Y2Ir2Al (Immm); r2SCAN; yttrium electric field gradient (V_zz): -6.75 ×10²¹ V/m²; η_Q(Y): 0.25; aluminum electric field gradient (V_zz): 4.92 ×10²¹ V/m²; η_Q(Al): 0.52; absolute value of the nuclear quadrupole coupling constant of aluminum: 17.4 MHz; frequency of the uppermost Al NQR line: 4.99 MHz
CsAgZnCl4 (P2_1/m); r2SCAN+rVV10; cesium electric field gradient (V_zz): -1.62 ×10²¹ V/m²; η_Q(Cs): 0.47; absolute value of the nuclear quadrupole coupling constant of cesium: 0.134 MHz; frequency of the uppermost Cs NQR line: 0.028 MHz; silver electric field gradient (V_zz): -2.47 ×10²¹ V/m²; η_Q(Ag): 0.60
Ru3Si (P4/mmm); r2SCAN; silicon electric field gradient (V_zz): -1.76 ×10²¹ V/m²; η_Q(Si): 0.00
K2AgNbS4 (Fddd); r2SCAN+rVV10; niobium electric field gradient (V_zz): -1.61 ×10²¹ V/m²; η_Q(Nb): 0.66; absolute value of the nuclear quadrupole coupling constant of niobium: 12.5 MHz; frequency of the uppermost Nb NQR line: 2.01 MHz; sulfur electric field gradient (V_zz): 4.79 ×10²¹ V/m²; η_Q(S): 0.38
HfFeB4 (Pbam); r2SCAN; hafnium electric field gradient (V_zz): -5.19 ×10²¹ V/m²; η_Q(Hf): 0.32; absolute value of the nuclear quadrupole coupling constant of hafnium: 423 MHz; frequency of the uppermost Hf NQR line: 89.6 MHz; iron electric field gradient (V_zz): 0.31 ×10²¹ V/m²; η_Q(Fe): 0.89
Ti2V2O7 (C2/m); r2SCAN+U; titanium electric field gradient (V_zz): -2.04 ×10²¹ V/m²; η_Q(Ti): 0.08; absolute value of the nuclear quadrupole coupling constant of titanium: 12.2 MHz; frequency of the uppermost Ti NQR line: 2.61 MHz; vanadium electric field gradient (V_zz): 3.73 ×10²¹ V/m²; η_Q(V): 0.63
TiZn5 (Cmmm); r2SCAN; titanium electric field gradient (V_zz): -0.97 ×10²¹ V/m²; η_Q(Ti): 0.21; absolute value of the nuclear quadrupole coupling constant of titanium: 5.78 MHz; frequency of the uppermost Ti NQR line: 1.23 MHz
SmRu4B4 (I4_1/acd); r2SCAN; ruthenium electric field gradient (V_zz): -5.66 ×10²¹ V/m²; η_Q(Ru): 0.85; absolute value of the nuclear quadrupole coupling constant of ruthenium: 62.9 MHz; frequency of the uppermost Ru NQR line: 17.1 MHz; boron electric field gradient (V_zz): 0.40 ×10²¹ V/m²; η_Q(B): 0.76
Cs2ReF7 (C2/c); r2SCAN; cesium electric field gradient (V_zz): 7.33 ×10²¹ V/m²; η_Q(Cs): 0.49; absolute value of the nuclear quadrupole coupling constant of cesium: 0.608 MHz; frequency of the uppermost Cs NQR line: 0.127 MHz; rhenium electric field gradient (V_zz): -21.7 ×10²¹ V/m²; η_Q(Re): 0.35
La6CN2 (C2/m); r2SCAN+rVV10; carbon electric field gradient (V_zz): 0.28 ×10²¹ V/m²; η_Q(C): 0.17; nitrogen electric field gradient (V_zz): -0.36 ×10²¹ V/m²; η_Q(N): 0.16; absolute value of the nuclear quadrupole coupling constant of nitrogen: 0.176 MHz; frequency of the uppermost N NQR line: 0.139 MHz
TlInCr2O8 (P-3m1); r2SCAN; thallium electric field gradient (V_zz): -10.3 ×10²¹ V/m²; η_Q(Tl): 0.00; indium electric field gradient (V_zz): -2.72 ×10²¹ V/m²; η_Q(In): 0.00; absolute value of the nuclear quadrupole coupling constant of indium: 50.7 MHz; frequency of the uppermost In NQR line: 8.46 MHz
La3Ni2Ga (P2_1/c); r2SCAN; gallium electric field gradient (V_zz): -5.37 ×10²¹ V/m²; η_Q(Ga): 0.79; absolute value of the nuclear quadrupole coupling constant of gallium: 22.2 MHz; frequency of the uppermost Ga NQR line: 12.2 MHz
YCuSeS (P3m1); r2SCAN; selenium electric field gradient (V_zz): -10.1 ×10²¹ V/m²; η_Q(Se): 0.00; sulfur electric field gradient (V_zz): 3.49 ×10²¹ V/m²; η_Q(S): 0.00; absolute value of the nuclear quadrupole coupling constant of sulfur: 5.85 MHz; frequency of the uppermost S NQR line: 2.93 MHz
RhCu5Zn2 (Pbam); r2SCAN; rhodium electric field gradient (V_zz): -5.22 ×10²¹ V/m²; η_Q(Rh): 0.44; zinc electric field gradient (V_zz): 2.28 ×10²¹ V/m²; η_Q(Zn): 0.07; absolute value of the nuclear quadrupole coupling constant of zinc: 6.72 MHz; frequency of the uppermost Zn NQR line: 2.01 MHz
TlCoVCl6 (C2); r2SCAN+U+rVV10; vanadium electric field gradient (V_zz): -6.44 ×10²¹ V/m²; η_Q(V): 0.96; absolute value of the nuclear quadrupole coupling constant of vanadium: 8.10 MHz; frequency of the uppermost V NQR line: 1.56 MHz
TiV3W4 (Pmmm); r2SCAN; titanium electric field gradient (V_zz): 0.60 ×10²¹ V/m²; η_Q(Ti): 0.05; absolute value of the nuclear quadrupole coupling constant of titanium: 3.58 MHz; frequency of the uppermost Ti NQR line: 0.767 MHz
Al2SiTe (I-42d); r2SCAN+rVV10; tellurium electric field gradient (V_zz): -2.01 ×10²¹ V/m²; η_Q(Te): 0.00
AlIrCl6 (C2); r2SCAN+rVV10; aluminum electric field gradient (V_zz): 0.34 ×10²¹ V/m²; η_Q(Al): 0.00; absolute value of the nuclear quadrupole coupling constant of aluminum: 1.19 MHz; frequency of the uppermost Al NQR line: 0.358 MHz
Ba2Mg3GaSn4 (P-4m2); r2SCAN; barium electric field gradient (V_zz): 2.32 ×10²¹ V/m²; η_Q(Ba): 0.72; absolute value of the nuclear quadrupole coupling constant of barium: 13.2 MHz; frequency of the uppermost Ba NQR line: 7.16 MHz; gallium electric field gradient (V_zz): -3.08 ×10²¹ V/m²; η_Q(Ga): 0.00
(H3O)SbF6 (I213); r2SCAN+rVV10; antimony electric field gradient (V_zz): 0.84 ×10²¹ V/m²; η_Q(Sb): 0.00; absolute value of the nuclear quadrupole coupling constant of antimony: 11.0 MHz; frequency of the uppermost Sb NQR line: 3.29 MHz; oxygen electric field gradient (V_zz): -15.6 ×10²¹ V/m²; η_Q(O): 0.00
Ba2In2Bi2Sb (C2/m); r2SCAN+rVV10; antimony electric field gradient (V_zz): 28.4 ×10²¹ V/m²; η_Q(Sb): 0.03; absolute value of the nuclear quadrupole coupling constant of antimony: 373 MHz; frequency of the uppermost Sb NQR line: 112 MHz
Ba2DyReO6 (Fm-3m); r2SCAN; barium electric field gradient (V_zz): -0.15 ×10²¹ V/m²; η_Q(Ba): 0.00; absolute value of the nuclear quadrupole coupling constant of barium: 0.843 MHz; frequency of the uppermost Ba NQR line: 0.422 MHz; oxygen electric field gradient (V_zz): 2.11 ×10²¹ V/m²; η_Q(O): 0.12
BaLaCrTiO6 (F-43m); r2SCAN+U; barium electric field gradient (V_zz): -0.016 ×10²¹ V/m²; η_Q(Ba): 0.00; absolute value of the nuclear quadrupole coupling constant of barium: 0.093 MHz; frequency of the uppermost Ba NQR line: 0.046 MHz; lanthanum electric field gradient (V_zz): -0.015 ×10²¹ V/m²; η_Q(La): 0.00
Zr2Pd3Si4 (Cmce); r2SCAN; zirconium electric field gradient (V_zz): -7.07 ×10²¹ V/m²; η_Q(Zr): 0.57; absolute value of the nuclear quadrupole coupling constant of zirconium: 30.1 MHz; frequency of the uppermost Zr NQR line: 8.54 MHz